At the HSEsol level, In2SnS in I-42d shows a theoretical bandgap of 0.3 eV.
According to r2SCAN+rVV10, InGd3O6 in R-3, #148 has a theoretical bandgap of 3.9 eV.
According to HSE06 hybrid DFT, Zn7CoTa16N32 in P1 has a theoretical bandgap of 2.0 eV.
At the HSE06 hybrid DFT level, monoclinic perovskite ScBiO3 shows a theoretical bandgap of 4.0 eV.
At the r2SCANh level, ScAsTe in Pnma, #62 shows a theoretical bandgap of 0.6 eV.
According to r2SCAN+U, HfTiO4 in P2/c has a theoretical bandgap of 3.7 eV. In experiments on HfTiO4 (orthorhombic, Pbcn), the optical gap is 3.42 eV (film, annealed, indirect allowed transition, XPS Hf:Ti 0.38:0.62, optical absorption).
According to DD-RSH-CAM with spin-orbit coupling, Ca2Ge7O16 in P-4b2, #117 has a theoretical bandgap of 7.1 eV. Experiment gives Ca2Ge7O16 (P-4b2) an optical gap of 5.5 eV (powder, diffuse reflectance).
At the HSE06 hybrid DFT level, ordered BeSnAs0.5P1.5 in C2, #5 shows a theoretical bandgap of 1.5 eV.
According to HSE06 hybrid DFT, ZrMgO3 in P21/c, #14 has a theoretical bandgap of 5.9 eV.
At the r2SCANh level, Ti16MgCa7O40 in Fmm2, #42 shows a theoretical bandgap of 4.5 eV.
According to HSE06 hybrid DFT, Al2MgGeN4 in I-42m, #121 has a theoretical bandgap of 4.7 eV.
According to HSE06+D3, BeZnSi2N4 in Pc, #7 has a theoretical bandgap of 6.2 eV.
At the HSE06 hybrid DFT level, InAuSe2 in I-42m, #121 shows a theoretical bandgap of 2.3 eV.
According to HSE06 with spin-orbit coupling, TlNiS in P21/c has a theoretical bandgap of 0.5 eV.
At the HSE06 hybrid DFT level, Lu11Y12HfO48 in P1, #1 shows a theoretical bandgap of 3.3 eV.
According to DD-r2SCANH with spin-orbit coupling, SnCsS3 in P-1, #2 has a theoretical bandgap of 3.6 eV. Experimentally, SnCsS3 (P-1) has a band gap of 2.44 eV (triclinic).
At the r2SCAN+rVV10 level, Bi8Se7 in P-3m1, #164 shows a theoretical bandgap of 0.0 eV.
At the HSE06 hybrid DFT level, Cd3Mo(H2PO3)8·4H2O in P1, #1 shows a theoretical bandgap of 3.0 eV.
At the HSE06 hybrid DFT level, AgSi23O48 in P1, #1 shows a theoretical bandgap of 2.2 eV.
At the HSE06 hybrid DFT level, Lu2Pb2O7 in Fd-3m, #227 shows a theoretical bandgap of 2.2 eV.
According to r2SCAN meta-GGA, YAl2N3 in Cmc21 has a theoretical bandgap of 2.6 eV.
According to r2SCAN meta-GGA, Ga3ZrY in Cmcm, #63 has a theoretical bandgap of 0.0 eV.
At the r2SCAN+rVV10 level, Sc5Sb4S in R-3m, #166 shows a theoretical bandgap of 0.0 eV.
According to HSE06 hybrid DFT, In6Se7 in P21/m has a theoretical bandgap of 0.4 eV. When it is measured, the band gap is 0.34 eV (monoclinic, In6Te7 type, indirect).